Computed values

At the r²SCAN level, a Clᵢ center in alpha-aluminium fluoride (space group R-3c) (remark: the guest may have taken a host atom's site) shows a distance from the Cl atom to its nearest neighbour, F (charge +3) of 1.64 Å and a distance from the Cl atom to its nearest neighbour, Al (charge -1) of 2.16 Å.